Simulation summary

| Formula | Symmetry | Theory | Incompressibility [GPa] |
|---|---|---|---|
| ordered MoGe₀.₂Si₀.₈ | P4/mmm, no. 123 | GGA-PBEsol | 220 |
| CsNaSe | P6̄m2, no. 187 | GGA-PBEsol | 18 |
| Cu2TaNbO6 | C2/m | GGA-PBEsol | 52 |
| Cs₂IN₃ | P4/mbm, no. 127 | PET-MAD-S 1.6 (machine-learned potential) | 15 |
| O₇Sb₂Zn₂ | C2/m, no. 12 | GGA-PBEsol | 75 |
| GeOs₂Ti | Fm3̄m, no. 225 | GGA-PBEsol | 278 |
| Ga₄S₄SeTe | Imm2, no. 44 | DFT-LDA | 30 |
| NiCuPb2 | P-3m1 | GGA-PBEsol | 88 |
| CaSe₃Sr₂ | P3̄m1, no. 164 | GGA-PBEsol | 47 |
| Mn₆MoPt₃W₂ | C2/m, no. 12 | MACE-MPA-0 (machine-learned potential) | 179 |
| Co₃Ru₃TaTi | P4mm, no. 99 | SevenNet-0 (machine-learned potential) | 218 |
| GaPSe₂Te₂ | P1, no. 1 | GGA-PBEsol | 21 |
| Ag₂PdZr | I4/mmm, no. 139 | GGA-PBEsol | 148 |
| CdSTe₄Zn₄ | I4̄, no. 82 | GGA-PBEsol | 52 |
| Zn5S3TeSe | P1 | Stillinger-Weber (force field) | 82 |
| ordered ScTe₀.₅S₀.₅ | R3̄m, no. 166 | SevenNet-l3i5 (machine-learned potential) | 77 |
| Bi4As2TeSe3 | Cm | MACE-MPA-0 (machine-learned potential) | 24 |
| AgAl₃PtRu | Amm2, no. 38 | PET-MAD-S 1.6 (machine-learned potential) | 155 |
| Y2GaTe | R-3m | PET-MAD-S 1.6 (machine-learned potential) | 58 |
| CsCdAs | P4/nmm | PET-MAD-S 1.6 (machine-learned potential) | 20 |
| MoPtRhTa | Pmmm, no. 47 | PET-OMAD-S (machine-learned potential) | 289 |
| AgGaSc | Imm2, no. 44 | GGA-PBEsol | 96 |
| CaCu₂Ge₂Sc | P3̄m1, no. 164 | SevenNet-0 (machine-learned potential) | 75 |
| AuIn₂Sn | Pm, no. 6 | SevenNet-0 (machine-learned potential) | 48 |